Computed values

According to DD-r2SCANH, LuSeF [P63/mmc] has a calculated direct gap Eg,dir of 3.296 eV.